Task: estimate the DFT-r2SCAN result for BaSr2Tl3S3Cl3 (Cm) (biaxially strained by +2% in the (001) plane).
Answer: lattice constant a 7.697 Å, b 13.33 Å, c 8.133 Å, mass per unit volume 4.732 g/cm3, avg. NN distance rNN 3.008 Å and d_min(Sr–first shell) 2.962 Å

Q: What does DFT-PBEsol give for zirconium germanate (ZrGeO4) (Cmmm)?
A: The direction-averaged optical dielectric constant is 4.937 and the long-wavelength index of refraction (isotropic average) is 2.222.

Task: estimate the DFT-r2SCAN result for Cd4HgSeTe4 (I-4) (-1.2% [110] uniaxial strain).
Answer: computed bandgap energy 0.74 eV

Q: What does DFT-HSE06 give for IrSnTe (P21/c)?
A: The formation enthalpy is -0.49 eV per atom.

Task: estimate the DFT-HSE06 result for KNaCu2Se2 (P-3m1) (biaxially strained by -2% in the (0001) plane).
Answer: computed smallest direct gap 1.222 eV, E_strained − E_unstrained 8.338 meV per atom and mean biaxial stress (tension positive) -3.114 GPa

Task: estimate the GW (G₀W₀@HSE06) result for TeSeO6 (R-3) (+2.4% strain along [0001], no Poisson relaxation).
Answer: computed bandgap energy 2.92 eV

Task: estimate the r2SCAN0 result for BeMgSi2As4 (I-42m).
Answer: cell volume per atom 20.7 Å3/atom

Task: estimate the DFT-HSE06 result for TiCu3 (Pm-3m) (constrained to the TiPd3 lattice).
Answer: computed bandgap energy 0.00 eV

Q: What does DFT-PBEsol give for hexagonal Ni3Sn?
A: The near-Fermi-level density of states (DOS, window half-width ≈ 0.2 eV) is 0.599 states/eV per atom.

Task: estimate the r2SCAN+D3(BJ) result for Cs3KH4 (Cmmm).
Answer: cell volume per atom 29.3 Å3/atom

Q: What does DFT (LDA) give for ZrTiAu8 (P4/m)?
A: The near-Fermi-level density of states (DOS, window half-width ≈ 0.4 eV) is 0.595 states/eV per atom.

Q: What does BEEF-vdW give for AgSc2AsSe2 (I-4m2)?
A: The C13 is 40.80 GPa, the C33 is 48.06 GPa, the C44 is 10.53 GPa, the Voigt-Reuss-Hill Poisson ratio ν_VRH is 0.412, the polycrystalline P-wave velocity is 3.706 km s⁻¹ and the polycrystalline transverse sound velocity is 1.430 km s⁻¹.

Task: estimate the r2SCAN+D3(BJ)-ATM result for yttrium niobate (YNbO4) (F-43m) (remark: doubtful).
Answer: mh* (harmonic average over directions) 2.348 m₀

Q: What does PET-OMat-S (machine-learned potential) give for TiMo2CN2 (P3m1)?
A: The arithmetic mean of the Voigt and Reuss shear moduli is 180.3 GPa, the Young's modulus (Voigt–Reuss–Hill average) is 451.1 GPa, the C11 is 542.4 GPa, the C12 is 178.9 GPa, the C13 is 153.0 GPa and the C33 is 666.4 GPa.

Q: What does DFT-PBEsol give for Pd2P4S11O (P2)?
A: The cell volume per atom is 20.8 Å3/atom.

Task: estimate the DFT-r2SCAN result for VRuCoSi3 (R3m) (biaxially strained by -2% in the (0001) plane).
Answer: relative change in the (0001) interplanar spacing 1.688 %